Computed values

gaseous InCl3(NCMe), name: (acetonitrile)trichloroindium by binary-encounter-Bethe (BEB) theory on G0W0 levels//ωB97X-D3(BJ) (remark: not checked against measurements) → total EI cross section (100 eV) 20.0 Å², total EI cross section (200 eV) 16.0 Å², total EI cross section (500 eV) 9.45 Å², total EI cross section (1000 eV) 5.76 Å²
gaseous CH2FBr, name: bromofluoromethane by binary-encounter-Bethe (BEB) theory on G0W0 levels//ωB97X-D3(BJ) (remark: not checked against measurements) → total EI cross section (100 eV) 7.54 Å², total EI cross section (200 eV) 6.10 Å², total EI cross section (500 eV) 3.64 Å², total EI cross section (1000 eV) 2.23 Å²
gaseous RuO2H2, name: dihydridodioxoruthenium by binary-encounter-Bethe (BEB) theory on G0W0 levels//ωB97X-D3(BJ) (remark: not checked against measurements) → total EI cross section (100 eV) 8.56 Å², total EI cross section (200 eV) 7.29 Å², total EI cross section (500 eV) 4.55 Å², total EI cross section (1000 eV) 2.82 Å²
gaseous BiOCl, name: chlorooxobismuth by binary-encounter-Bethe (BEB) theory on G0W0 levels//ωB97X-D3(BJ) (remark: not checked against measurements) → total EI cross section (100 eV) 9.44 Å², total EI cross section (200 eV) 7.33 Å², total EI cross section (500 eV) 4.22 Å², total EI cross section (1000 eV) 2.54 Å²
gaseous IrMeF3, name: trifluoro(methyl)iridium by binary-encounter-Bethe (BEB) theory on G0W0 levels//ωB97X-D3(BJ) (remark: not checked against measurements; a ground state's spin is unsure) → total EI cross section (100 eV) 11.8 Å², total EI cross section (200 eV) 10.4 Å², total EI cross section (500 eV) 6.60 Å², total EI cross section (1000 eV) 4.14 Å²
gaseous SiFCl2Br, name: bromodichlorofluorosilane by binary-encounter-Bethe (BEB) theory on G0W0 levels//ωB97X-D3(BJ) (remark: not checked against measurements) → total EI cross section (100 eV) 13.2 Å², total EI cross section (200 eV) 10.4 Å², total EI cross section (500 eV) 6.09 Å², total EI cross section (1000 eV) 3.68 Å²
gaseous SeOBr2, name: dibromooxoselenium by binary-encounter-Bethe (BEB) theory on G0W0 levels//ωB97X-D3(BJ) (remark: not checked against measurements) → total EI cross section (100 eV) 12.9 Å², total EI cross section (200 eV) 9.91 Å², total EI cross section (500 eV) 5.68 Å², total EI cross section (1000 eV) 3.40 Å²
gaseous SnF2, name: tin difluoride by binary-encounter-Bethe (BEB) theory on G0W0 levels//ωB97X-D3(BJ) (remark: not checked against measurements) → total EI cross section (100 eV) 5.93 Å², total EI cross section (200 eV) 5.09 Å², total EI cross section (500 eV) 3.21 Å², total EI cross section (1000 eV) 2.00 Å²